Simulation summary

LDA+U gives Cr substituting for Sn in Cd2SnSe4 in I-4 (1 in 5) a total spin moment m_s of the cell of 2 μ_B and a maximum atom-resolved spin moment of 2.784 μ_B.
r2SCAN meta-GGA predicts that a titanium dopant on a bismuth site (Ti_{Bi}) in BiIn2LaTe4 in P2/m, monoclinic (on 1 of 4 sublattice sites) has a total spin moment m_s of the cell of 1 μ_B and a maximum atom-resolved spin moment of 1.043 μ_B.
optPBE-vdW predicts that Ni substituting for Cr in Ta3Nb2CrC6 in P3m1 (1 in 4) (remark: doubtful) has a total spin moment m_s of the cell of 6.299 μ_B.
rVV10 gives a titanium dopant on a niobium site (Ti_{Nb}) in VNbO5 in C2/m, monoclinic (on 1 of 6 sublattice sites) a total spin moment m_s of the cell of 1 μ_B and a maximum atom-resolved spin moment of 0.166 μ_B.
WC gives a substitutional gallium atom (Ga_{C}) in C in Fd-3m, cubic (on 1 of 54 sublattice sites) (remark: doubtful) a total spin moment m_s of the cell of 0.399 μ_B and a maximum atom-resolved spin moment of 0.047 μ_B.
mBEEF predicts that a sulfur dopant on an oxygen site (S_{O}) (next to 3 Cr and 2 Mg) in CaTi2O4-type Cr2MgO4 (on 1 of 24 sublattice sites) (remark: not the ground state) has a total spin moment m_s of the cell of 36 μ_B and a maximum atom-resolved spin moment of 2.940 μ_B.
r2SCAN+D3(BJ)-ATM gives Cu substituting for Zn (site 5 of 6) in Cd2Zn6S5Te3 in P3m1 (1 in 18) (remark: doubtful) a total spin moment m_s of the cell of 0.216 μ_B and a maximum atom-resolved spin moment of 0.044 μ_B.
DFT (PBEsol) predicts that a tungsten dopant on a lanthanum site (W_{La}) in rhombohedral GaLaO3 (on 1 of 6 sublattice sites) has a total spin moment m_s of the cell of 3 μ_B and a maximum atom-resolved spin moment of 1.571 μ_B.
r2SCAN meta-GGA predicts that a rhenium dopant on a titanium site (Re_{Ti}) in ramsdellite TiO2 (on 1 of 8 sublattice sites) has a total spin moment m_s of the cell of 3 μ_B and a maximum atom-resolved spin moment of 1.546 μ_B.
DFT (PBEsol) predicts that Pd substituting for Al (site 2 of 3) in Al4CO4 in Cmc21 (1 in 24) has a total spin moment m_s of the cell of 1 μ_B and a maximum atom-resolved spin moment of 0.485 μ_B.
rMS-RPBEl predicts that Ta substituting for Ti (site 2 of 2) in La4Ti3O12 in R-3 (1 in 6) has a total spin moment m_s of the cell of 1 μ_B and a maximum atom-resolved spin moment of 0.396 μ_B.
r2SCAN meta-GGA gives a molybdenum dopant on a tantalum site (Mo_{Ta}) in TaMg2N3 in C2/m, monoclinic (on 1 of 6 sublattice sites) a total spin moment m_s of the cell of 1 μ_B.
AM05 gives a silicon dopant on a phosphorus site (Si_{P}) (6-fold site) in KP in P212121, orthorhombic (on 1 of 16 sublattice sites) a total spin moment m_s of the cell of 1 μ_B and a maximum atom-resolved spin moment of 0.407 μ_B.
DFT (PBEsol) predicts that Ir substituting for Cu in spinel GeCu2O4 in I41/amd (1 in 8) (remark: doubtful: it relaxed to a cell whose proportions differ from the given one's by over 8%) has a total spin moment m_s of the cell of 0.224 μ_B and a maximum atom-resolved spin moment of 0.589 μ_B.
DFT-LDA predicts that a vanadium dopant on a tantalum site (13-fold site) in a sheet of Ta2S (dopant: V, 25%) (remark: doubtful) has a total spin moment m_s of the cell of 0.103 μ_B and a maximum atom-resolved spin moment of 0.083 μ_B.
DFT-LDA gives a beryllium dopant on a boron site (Be_{B}) in AgBGeO4 in I-4, tetragonal (on 1 of 4 sublattice sites) a total spin moment m_s of the cell of 0.999 μ_B and a maximum atom-resolved spin moment of 0.133 μ_B.
DFT (PBEsol) gives a neutral titanium monovacancy (V_{Ti}) in B3 TiC (supercell size: 54 atoms) (remark: doubtful) a total spin moment m_s of the cell of 2.001 μ_B.
OFR2 gives Zn substituting for In in wolframite InTaO4 in P2/c (25% Zn) a total spin moment m_s of the cell of 1 μ_B and a maximum atom-resolved spin moment of 0.104 μ_B.
DFT-LDA predicts that an oxygen dopant on a fluorine site (O_{F}) in PrSF in P4/nmm, tetragonal (dopant: O, 25%) has a total spin moment m_s of the cell of 7 μ_B and a maximum atom-resolved spin moment of 1.794 μ_B.
HSE06 hybrid DFT gives an arsenic dopant on a tin site (As_{Sn}) in SnCdK2 in Cmcm, orthorhombic (on 1 of 8 sublattice sites) a total spin moment m_s of the cell of 1 μ_B and a maximum atom-resolved spin moment of 0.027 μ_B.
r2SCAN+D3(BJ)-ATM predicts that a scandium dopant on a hafnium site (Sc_{Hf}) in Hf3La2O9 in I23, cubic (on 1 of 6 sublattice sites) has a total spin moment m_s of the cell of 1 μ_B and a maximum atom-resolved spin moment of 0.319 μ_B.
r2SCAN meta-GGA gives a neutral hydrogen monovacancy (V_{H}) in BaHAt in P4/nmm, tetragonal (supercell size: 24 atoms) a total spin moment m_s of the cell of 1 μ_B and a maximum atom-resolved spin moment of 0.039 μ_B.
DFT-LDA predicts that a neutral aluminum self-interstitial (Al_{i}) in Al2Ga3In2Sb7 in Imm2, orthorhombic (supercell size: 28 atoms) (remark: doubtful) has a total spin moment m_s of the cell of 0.000 μ_B and a maximum atom-resolved spin moment of 0.000 μ_B.
r2SCAN+rVV10 gives Ni substituting for Ir in Mg2IrInO6 in R3 (1 in 4) (remark: not the ground state) a total spin moment m_s of the cell of 7 μ_B and a maximum atom-resolved spin moment of 1.089 μ_B.